First-principles data

At the DFT-PBEsol level, Fe6HfGe6 (P6/mmm, hexagonal) (-2.4% (10-10) biaxial strain, out-of-plane dimension fixed) (remark: doubtful) shows a strain energy per atom of 23.30 meV/atom.
At the DFT-PBEsol level, Co4Pd4Si3Ge (I4mm, tetragonal) shows an elastic stiffness c33 of 327.8 GPa, an elastic stiffness c44 of 64.59 GPa, a Poisson's ratio (Hill) of 0.353, a polycrystalline longitudinal elastic wave velocity vl of 5.758 km s⁻¹, a transverse sound velocity vt of the polycrystalline aggregate of 2.744 km s⁻¹ and a Debye temperature from elastic constants of 395.2 K.